Simulation summary

compound & space group & system & theory & remark & E_f [eV] \\
\hline
WMo₃Se₆Te₂ & P-6m2, #187 & neutral Se vacancy (V_Se) (site 3 of 3), 36-atom cell, from the pure elements & OFR2 & doubtful: it includes the strain energy of another functional's geometry & 3.25 \\